Simulation summary

[GGA-PBE] TiSiGe (F222), (110) surface, 8.5 Å film: WF = 3.99 eV
[r2SCAN+D4] CsNC (Amm2), (010) surface, 11.5 Å film: ionisation energy = 6.01 eV
[GGA-PBE] Zr3N2 (zirconium nitride) (R-3c, No. 167), (0001)-oriented surface, 7.8 Å thin film: WF = 3.99 eV
[GGA-PBEsol] CdS (cadmium sulfide) (I4/mmm, No. 139), aluminum replacing cadmium, 1-in-16 doping, with +3% equibiaxial strain parallel to (001): substitution energy E_sub = -0.99 eV
[DFT-LDA] HfSiC2 (R3m, No. 160), neutral missing hafnium atom, supercell of 28 atoms: total magnetization of the cell = 2 Bohr magnetons, maximum local spin moment = 0.378 Bohr magnetons
[GGA-PBE] WCrSi4 (tungsten chromium silicide) (Cmmm, No. 65), (100)-oriented surface, 9.0 Å thin film (remark: doubtful): calculated E_gap = 0.00 eV
[r2SCAN+D3(BJ)] Hf3S5Se (Cm, No. 8), 2D form, 1L nanosheet: formation energy per atom = -1.76 eV atom⁻¹
[GGA-PBE] ordered Hf0.5Ti0.5Si (Pmn2_1, No. 31), (100)-oriented surface, 5.6 Å thin film: calculated E_gap = 0.00 eV
[HSEsol] SnPtSe2S2, 2D form: ionisation energy = 6.06 eV
[GGA-PBEsol] Ta3ZrNb2N3 (tantalum zirconium niobium nitride) (Cm, No. 8): density of electronic states g(E) within roughly 0.4 eV on either side of the Fermi level = 0.334 states/eV per atom, enthalpy of mixing ΔH_mix from the P31m end members TaNbN and TaZrN = -10.90 meV/atom
[r2SCAN meta-GGA] ordered Na0.5Li1.5S (Fd-3m, No. 227), neutral native sulfur interstitial, supercell of 24 atoms: total magnetization of the cell = 2 Bohr magnetons, maximum local spin moment = 0.398 Bohr magnetons
[GGA-PBE] HfO2 (hafnium oxide) (P4_2/nmc, No. 137), (101)-oriented surface, 8.8 Å thin film: electron affinity = 2.51 eV; vs lab value: HfO2 (phase not stated): electron affinity 2.5 eV